{"compound": "Mo3S2Te4", "space_group": "No. 156", "method": "TM", "computed band-gap energy [eV]": 0.00}